crystal; system; method; remark; log10(net TOF / s⁻¹) at 150 °C, without competing reactions; log10(net TOF / s⁻¹) at 250 °C, without competing reactions; log10(net TOF / s⁻¹) at 350 °C, without competing reactions
a-HfO2 with an OH site density of 6.7 sites/nm²; "reaction [C6H6N]* + GaMe3 → Me* + [C6H6N]GaMe2 (GaMe3 = trimethylgallium) at a full inhibitor layer of aniline (bound by aniline + OH* → C6H6N* + H2O; 4.2 per nm²), less one molecule per cell,, 1.19 nm² cell, gas at 10 Pa"; transition-state theory on r2SCAN+rVV10; "not checked against measurements; from a constrained structure, not a true saddle; one patch of a glass that a learned potential made; the products lie above the transition state; with estimated vibrations"; -9.8; -8.6; -7.7